PBE0-D3(BJ)//ωB97X-D3(BJ) gives gaseous Ta(NEt2)3 (name: tris(diethylamido)tantalum) (remark: not checked against measurements) an IE_v of 4.68 eV and an adiabatic ionisation energy of 4.48 eV.